Within HSE06@PBE, a sheet of SnBiSbTe4 is found to have a conduction band minimum below the vacuum level of 4.21 eV.
A 2D sheet of MoReS₇SeV₂ was studied in PBE (remark: doubtful), where its conduction band minimum below the vacuum level equals 5.18 eV.
A sheet of HfSnS4 (on the lattice of TiSnS4) was studied in PBE, where its conduction band minimum below the vacuum level equals 6.18 eV.
A 2D sheet of ordered Sn₀.₇₅Ge₀.₂₅S₀.₂₅Se₁.₇₅ (strained +2% along both in-plane axes) was studied in SCAN (remark: doubtful), where its conduction band minimum below the vacuum level equals 5.57 eV.
Within PBE, a 2D sheet of manganese bismuth scandium telluride (MnBiScTe₄) (remark: doubtful) is found to have a conduction band minimum below the vacuum level of 5.03 eV.
A 2D sheet of MoSTe (ε = +2% along the shortest lattice translation, zero transverse strain) was studied in PBEsol (remark: doubtful), where its conduction band minimum below the vacuum level equals 4.88 eV.
Within PW91, a 2D sheet of MoSeTe (remark: doubtful) is found to have a conduction band minimum below the vacuum level of 3.52 eV.
A sheet of SnPt3Se8 was studied in LDA, where its conduction band minimum below the vacuum level equals 4.85 eV.
Within WC, a 2D sheet of ordered InTe₀.₂₅Se₀.₅S₀.₂₅ (remark: doubtful) is found to have a conduction band minimum below the vacuum level of 4.35 eV.
Within PBEsol, a 2D sheet of molybdenum telluride (MoTe₂) (uniaxial Δa/a0 = +2.4%, with a the shortest lattice vector) is found to have a conduction band minimum below the vacuum level of 3.86 eV.
Within r2SCAN, a 2D sheet of Mg₂SSe₆Si (strained -0.75% along both in-plane axes) (remark: doubtful: the cells may differ in a second way, such as a distortion that only some of them made, so their differences needn't come from the stated change) is found to have a conduction band minimum below the vacuum level of 5.04 eV.
A 2D sheet of nickel platinum oxide (NiPtO₄) was studied in PBE, where its conduction band minimum below the vacuum level equals 6.74 eV.
A sheet of Ge2CO2 (+1.5% biaxial strain in its plane) was studied in PBE0@PBE, where its conduction band minimum below the vacuum level equals 5.00 eV.
Within LDA, a 2D sheet of tin oxide (SnO) is found to have a conduction band minimum below the vacuum level of 2.80 eV.
A 2D sheet of Sb₂Se₂SnTe₂ was studied in LDA (remark: doubtful), where its conduction band minimum below the vacuum level equals 4.65 eV.
A sheet of GaSe was studied in PBEsol, where its conduction band minimum below the vacuum level equals 3.74 eV.